DFT results

- Hf0.5Zr0.5O2 (polar orthorhombic, Pca2_1) co-doped with Ga on 6.25% and Sc on 6.25% of cation sites, with charge-compensating vacancies on 3.12% of the O sublattice, stress-free, one quasi-random Hf14Zr14Ga2Sc2O62 cell, uniform polarization reversal with oxygen crossing the cation planes, through Pbcm: HSE06 on r2SCAN+rVV10 geometries (remark: a more distorted form of the stress-free polar phase is lower; includes an atom's hop to another site) computed band gap (at the transition state) 5.09 eV
- ZnO:Mg (50 cat%), layered hexagonal structure with the layers fixed flat, clamped to the wurtzite phase's (0001) plane at -1% biaxial strain, one quasi-random Zn24Mg24O48 cell: HSE06 on r2SCAN+rVV10 geometries (remark: this method missed its lab check) computed band gap (counting any defect levels) 4.17 eV
- zb-AlN:Ga with Ga on 66.7% of cation sites, stress-free, one quasi-random Ga32Al16N48 cell: r²SCAN (remark: the same calculation in HSE06 missed its lab check) computed band gap (counting any defect levels) 2.96 eV
- Ruddlesden-Popper Sr3Ti2O7, (001) film at +1% biaxial strain, space group Fmm2: GGA-PBEsol (remark: not checked against measurements; its symmetry isn't settled) computed band gap 1.89 eV